Computed values

Ba3(BO3)As (space group P63/mmc), electrons; HSE06 + spin-orbit coupling; thermoelectric power at 600 K and a carrier density of 1e+18 cm⁻³ -684 uV/K; thermoelectric power at 600 K and a carrier density of 1e+19 cm⁻³ -486 uV/K; thermoelectric power at 600 K and a carrier density of 1e+20 cm⁻³ -293 uV/K; thermoelectric power at 600 K and a carrier density of 1e+21 cm⁻³ -133 uV/K
orthorhombic CdMg3O4 (space group Cmmm); HSE; high-frequency dielectric constant 3.45; refractive index (RI) 1.86; double refraction 0.010; electronic zero-frequency reflectivity R(0) 0.090; electronic polarizability volume 8.89 Å³ per formula unit